{"compound": "low-density amorphous structure of InGaZnO4 at 4.75 grams per cubic centimetre", "system": "Zn atom (neighbours O at 1.90, 1.94, 1.95 and 2.25 Å; nearest metal Ga at 3.06 Å; 2.4 Å from the defect) at interstitial H (charge +1; as a hydroxyl; nearest metals Zn at 2.4 Å, Zn at 2.4 Å, Ga at 2.7 Å, In at 2.9 Å and Zn at 3.4 Å)", "method": "HSE06 ΔSCF on r2SCAN geometries", "remark": "not checked against measurements; a learned potential made the glass; without the cell's charged background, about 0.2 eV higher per unit of positive charge", "core-level Zn 2p binding-energy shift (relative to its element's mean in the defect-free film) [eV]": 0.22}